We ran SCAN on Hf2S4Br3Cl (#1) and found that its calculated energy gap is 1.90 eV.
When Cu2HgBrCl2I (#1) (+1.6% biaxial strain in (001), no Poisson relaxation) is calculated with r2SCAN, the calculated energy gap is 0.41 eV.
We ran r2SCAN on MgZnPtO4 (#74) and found that its calculated energy gap is 1.36 eV.
When B1 cadmium(II) oxide is calculated with AM05, the calculated energy gap is 0.00 eV. Measurements on CdO (Fm-3m) find an optical gap of 2.2 eV.
We ran B1WC on RbScZnCl6 (#149) and found that its calculated energy gap is 5.11 eV.
We ran HSE06 on AuAg2In (#22) and found that its calculated energy gap is 0.00 eV.
We ran PBE0-1/3 on Cs5H3F2 (#12) and found that its calculated energy gap is 5.17 eV.
We ran HSE06 on Cd2Zn5Se7 (R3m) and found that its calculated energy gap is 1.83 eV.
We ran PBEsol0 on ZnO (zinc(II) oxide) (#216) (+1.2% [001] uniaxial strain) and found that its calculated energy gap is 3.05 eV. In experiments on unstrained ZnO (zinc blende, F-43m), the band gap is 3.27 eV.
When rhombohedral BiAlO3 (#161) is calculated with mBJ, the calculated energy gap is 3.86 eV.
We ran PBEsol on CrPt3 (#221) (in the CrAu3 lattice) and found that its calculated energy gap is 0.00 eV.
We ran HSE06 on AgIn2NiSb2 (F222) and found that its calculated energy gap is 0.00 eV.
We ran r2SCAN on NaTlSe2 (#187) and found that its calculated energy gap is 0.00 eV.
We ran PBEsol on YRhCoP2 (#119) (remark: not the ground state) and found that its calculated energy gap is 0.00 eV.
When In6WO12 (#148) (ε_biax = +3% in the (0001) plane) is calculated with PBEsol, the calculated energy gap is 1.81 eV.
When Sr3Lu4O9 (#146) is calculated with HSE06, the calculated energy gap is 4.98 eV.